Simulation summary

With PBEsol+DMFT, we obtain for L12 VRh3 a max. long-lived d moment (PM state) of 0.116 Bohr magnetons, a largest unscreened (instantaneous) d-shell local moment of 1.861 Bohr magnetons and a quasiparticle mass enhancement of 1.199.

Calculations on FeCoSi in Pnma (ε_biax = +2.4% in the (010) plane, all other strains zero) with HISS yield a computed band gap of 0.0 eV.

With LDA+U, we obtain for CoFeBi2O8 in Cmmm a total magnetic moment per atom of 0.7 μB/atom.

Calculations on a 2D slab of WMoS3Te with WC (remark: doubtful) yield an E_vac − E_CBM of 4.6 eV.